{"formula": "ruthenia", "sg": "P4_2/mnm", "case": "under biaxial strain of +1.5% in the (110) plane", "xc": "GFN1-xTB (tight binding)", "energy relative to the unstrained cell [meV/atom]": 4.801, "mean in-plane stress, positive in tension [GPa]": 4.708}
{"formula": "Zn5S4Te", "sg": "Imm2", "xc": "Stillinger-Weber (force field)", "volume [Å³ per atom]": 21.7}